When the gas-phase dissociative electron attachment e⁻ + Rh(hfac)(C2H4)2 → Rh(C2H4)2⁻ + hfac (hfac: hexafluoroacetylacetonato) is calculated with ωB97M-V//ωB97X-D3(BJ) (remark: not checked against measurements), the thermodynamic threshold (T = 0 K) is 3.10 eV. When a Ga atom (bonded to 4 O; 3.09 Å from the defect) at an O vacancy holding one H (charge -1; as H on metal; the missing O was bonded to 2 In, 1 Ga and 1 Zn; nearest metals Zn at 1.6 Å, In at 2.0 Å, In at 2.7 Å, Ga at 3.3 Å and Zn at 3.4 Å) in low-density a-InGaZnO4 (ρ = 5.53 g/cm³) is calculated with r²SCAN (remark: not checked against measurements; a learned potential made the glass; metals trap two of the electrons, and in HSE06 such forms are almost never as stable as charge +1; includes a lasting rearrangement of the glass; without the cell's charged background, about 0.2 eV higher per unit of positive charge; with the core hole its sign may differ), the initial-state Ga 1s core-level shift (CLS) from the mean Ga binding energy in the defect-free film is 0.06 eV and the initial-state chemical shift of the Ga 1s XPS binding energy from the same atom's defect-free value is -0.10 eV. When an S atom (bonded to 2 H, and to Si of the surface) of intact adsorbed H2S on dried amorphous SiO2, with strained, exposed Si and 1.4 free OH per nm² (coverage 0.69 per nm²) is calculated with HSE06 ΔSCF on r2SCAN+rVV10 geometries (remark: its lab check passed, but had no case like this; one small patch, and a learned potential made the glass; the surface is metastable, as it has a lower form), the S 2p3/2 BE (vs. E_vac of the adsorbate-free surface, one-point calibration to experiment) is 171.77 eV. When a pair of neutral Ca and Sb atoms in vacuum (lowest-energy electronic state found) is calculated with scalar-relativistic r2SCAN, the energy of the next electron configuration found above the lowest at 2.4 Å separation is 0.20 eV and the energy of the next electron configuration found above the lowest at 2.6 Å separation is 0.59 eV.